Simulation summary

[DFT-r2SCAN] extra Ru atom in fluorosilicate glass (SiOF) with 7% F, charge state q = +3, lowest-energy site per supercell, averaged over supercells (remark: the glass is a bond-switching model): electrons lost by Ru according to Bader charge analysis = 1.62 e, N↑ − N↓ = 1.7 μ_B
[r2SCAN on r2SCAN+rVV10 geometries] bare (0001)-oriented ruthenium surface, surface Ru atom (bonded to 9 Ru, and to O of the adsorbate; level with the adsorbate-free surface's top heavy atom) beside intact adsorbed EtCOOH, 0.99 nm⁻² coverage: Bader atomic charge q(Ru) in the electronic ground state = 0.14 e, Bader charge on Ru in the core-hole state, including the charge of the hole = -0.14 e
[DFT-r2SCAN] a-HfO2 with Ru(0001) top and bottom electrodes, Ru atom (bonded to 9 Ru at 2.59 to 2.73 Å and 2 Hf at 3.15 to 3.27 Å; 2.2 Å from the defect's centre; in the electrode's outer plane) at an O vacancy (2.2 Å into the amorphous HfO2 from the electrode's outer plane) in a stack (remark: one small model of the interface; the stack has a lower, rebuilt form; includes a wider rearrangement of the stack): net atomic charge of Ru from Bader analysis of the ground state = -0.24 e
[r2SCAN on r2SCAN+rVV10 geometries] bare (110) face of RuAl, surface Ru atom (bonded to 6 Al and 4 Ru, and to Br of the adsorbate; level with the adsorbate-free surface's top heavy atom; one of 3 alike) beside reacted SiBr4 (split into BrSi (on Ru), 2 × Br (on Al and Ru) and Br (on Ru)), 1.00 nm⁻² coverage (remark: other products may be lower): Bader atomic charge q(Ru) in the electronic ground state = -1.61 e, Bader charge on Ru in the core-hole state, including the charge of the hole = -1.48 e, range (max − min) of Ru 3d5/2 shifts over like atoms in the initial-state approximation = 0.05 eV
[r2SCAN on r2SCAN+rVV10 geometries] bare (111)-oriented iridium surface, Ru atom (bonded to 6 C, and to 3 Ir of the surface) of intact adsorbed RuCp2, 0.98 nm⁻² coverage (remark: partly dissociated, with a bond stretched by over 18%; at best metastable, as a reacted form is lower): Bader atomic charge q(Ru) in the electronic ground state = 0.57 e, Bader charge on Ru in the core-hole state, including the charge of the hole = 0.19 e, core-hole-induced increase in the adsorbate's Bader electron count (overestimates CT) = 1.09
[DFT-r2SCAN] NiAl (space group Pm-3m), Ru on Al's site: QTAIM atomic charge q(Ru) = -0.87 e, magnetic moment on the Ru atom = 0.0 μ_B, relaxation volume = 1.6 Å3, minimum Ru-Ni distance = 2.56 Å, minimum Ru-Al distance = 2.78 Å
[DFT-PBEsol] cobalt metal (Co) (space group P63/mmc, No. 194), (0001) cleavage through a layer of substitutional Ru on Co sites, Ru at the cleaved surface after relaxation, Ru areal density 4.78 nm⁻², i.e. 1 per 4 in-plane primitive cells, uncharged cell, interlayer spacing 1.98 Å at the cut: QTAIM atomic charge q(Ru) = -0.26 e, minimum Ru-Co distance = 2.458 Å, Ru height above the topmost host atom = 0.07 Å, magnetic moment on the Ru atom = 0.62 μ_B
[DFT-r2SCAN] Ru interstitial in a-LaAlO3, charge state q = +4, lowest-energy site per supercell, averaged over supercells (remark: a learned potential made the glass): electrons lost by Ru according to Bader charge analysis = 1.77 e, N↑ − N↓ = 2 μ_B
[r2SCAN (VASP)] scandium trialuminide (Al3Sc) (space group Pm-3m, No. 221), Ru substituting for Sc at the (111) antiphase boundary, one half-crystal displaced by 1/2[1-10] relative to the other: Bader charge of Ru at the site nearest the fault plane = -2.8 e, closest ruthenium–aluminum contact at the position nearest the plane of the fault = 2.556 Å, distance of the Ru atom from its nominal position when occupying the site nearest the fault plane = 0.26 Å, Bader charge on Ru in the bulk-like region far from the fault = -2.8 e, d_min(Ru–Al) far from the fault = 2.517 Å, distance of the Ru atom from its ideal site in the bulk-like region far from the fault = 0.48 Å
[DFT-r2SCAN] an extra Ru atom in amorphous Hf2Si2O5N2, charge +1, mean over cells (remark: a learned potential made the glass): atoms-in-molecules charge of Ru at the migration TS = 0.66 e, total spin moment at the transition state (TS) of the hop = 1 μ_B, nearest-neighbor distance of Ru at the transition state of migration = 2.13 Å, network deformation energy of the glass in the activated state of the diffusion hop = 2.26 eV
[DFT-r2SCAN] an extra Ru atom in amorphous Zr2Al2O7, charge +4, mean over cells' lowest sites (remark: a learned potential made the glass): electrons lost by Ru according to Bader charge analysis = 1.82 e, N↑ − N↓ = 2 μ_B
[r2SCAN+rVV10] one Ru atom on free-standing monolayer 1H-MoTe2 with one Te vacancy in the upper face, where it lands from above: electrons lost by Ru according to Bader charge analysis = -0.32 e, Ru magnetic moment (Hirshfeld) = 0.00 μ_B, N↑ − N↓ = 0 μ_B, shortest Ru-Mo distance = 2.33 Å, shortest Ru-Te distance = 2.84 Å
[DFT-r2SCAN] tantalum(III) nitride (TaN) (space group P-6m2, No. 187), vacancy-mediated migration of Ru, substitutional on the Ta site, paired with V_Ta: q_Bader(Ru) at the transition state = 0.34 e, m_Ru at the TS = 0.0 μ_B, V_rel (saddle point) = -1.2 Å3, minimum Ru-N distance at the transition state = 2.17 Å, minimum Ru-Ta distance at the transition state = 2.66 Å
[DFT-r2SCAN] niobium(III) nitride (NbN) (space group P-6m2, No. 187), vacancy-mediated migration of Ru, substitutional on the Nb site, paired with V_Nb: q_Bader(Ru) at the transition state = 0.43 e, m_Ru at the TS = 0.0 μ_B, V_rel (saddle point) = -2.3 Å3, minimum Ru-N distance at the transition state = 2.16 Å, minimum Ru-Nb distance at the transition state = 2.66 Å
[r2SCAN on r2SCAN+rVV10 geometries] gaseous ruthenium tetroxide (RuO4), Ru atom (bonded to 4 O), isolated molecule: Bader atomic charge q(Ru) in the electronic ground state = 2.21 e, Bader charge on Ru in the core-hole state, including the charge of the hole = 1.74 e
[r2SCAN+rVV10] Ru on free-standing graphene with an O_4 divacancy (O substituting rim carbons), in its adsorbed configuration: electrons lost by Ru according to Bader charge analysis = 0.87 e, Ru magnetic moment (Hirshfeld) = 1.02 μ_B, N↑ − N↓ = 2 μ_B, shortest Ru-C distance = 1.93 Å, shortest Ru-O distance = 1.95 Å
[r2SCAN+rVV10] one Ru adatom on free-standing monolayer 1H-MoS2 with two S vacancies, one per face at the closest possible separation, under 6% biaxial tensile strain, in its adsorbed configuration: electrons lost by Ru according to Bader charge analysis = -0.43 e, shortest Ru-Mo distance = 2.36 Å
[DFT-r2SCAN] MoC (space group P-6m2), interstitial Ru: QTAIM atomic charge q(Ru) = -0.29 e, magnetic moment on the Ru atom = 0.0 μ_B, relaxation volume = 18.3 Å3, minimum Ru-C distance = 2.17 Å, minimum Ru-Mo distance = 2.32 Å
[DFT-r2SCAN] WC (space group P-6m2), Ru migration by the vacancy mechanism, on W's site, paired with a vacancy of W: Bader charge on Ru in the most stable configuration = 0.58 e, m_Ru, lowest-energy state = 0.0 μ_B, defect-induced volume change upon relaxation, lowest-energy state = -3.7 Å3, minimum Ru-C distance in the ground state = 2.21 Å
[DFT-r2SCAN] zirconium(III) nitride (ZrN) (space group Fm-3m, No. 225), vacancy-mediated migration of Ru, substitutional on the N site, paired with V_N: q_Bader(Ru) at the transition state = -1.52 e, m_Ru at the TS = 0.0 μ_B, V_rel (saddle point) = 21.9 Å3, minimum Ru-N distance at the transition state = 2.08 Å, minimum Ru-Zr distance at the transition state = 2.41 Å
[r2SCAN+rVV10] one Ru atom on free-standing monolayer 1T-HfS2 with one S vacancy in the upper face, where it lands from below: electrons lost by Ru according to Bader charge analysis = -0.39 e, Ru magnetic moment (Hirshfeld) = 0.00 μ_B, N↑ − N↓ = 0 μ_B, shortest Ru-S distance = 2.29 Å, shortest Ru-Hf distance = 2.64 Å
[DFT-r2SCAN] tungsten hemicarbide (W2C) (space group P-31m, No. 162), Ru in an interstitial position: QTAIM atomic charge q(Ru) = -0.39 e, magnetic moment on the Ru atom = 0.0 μ_B, relaxation volume = 13.9 Å3, minimum Ru-C distance = 2.15 Å, minimum Ru-W distance = 2.47 Å
[DFT-r2SCAN] Ta (space group Im-3m), Ru migration by the interstitial mechanism: q_Bader(Ru) at the transition state = -1.48 e, m_Ru at the TS = 0.0 μ_B, V_rel (saddle point) = 22.5 Å3, minimum Ru-Ta distance at the transition state = 2.29 Å